compound & system & method & remark & mean interatomic distance of the N-Hf bonds to the surface [Å] & average total Bader charge of the largest chemisorbed fragment of a molecule [e] & dipole moment change per cell with respect to the uninhibited surface (positive end outward = positive) [e Å] \\
\hline
amorphous HfO$_{2}$ with 6.7 OH per 100 Å² of surface & inhibitor layer of trimethylamine (bound by NMe3 → NMe3*), lateral cell area 1.19 nm², 0.8 molecules per square nanometre & r²SCAN+rVV10 & one patch of a glass that a learned potential made; this layer may not form & 2.56 & 0.04 & 0.26 \\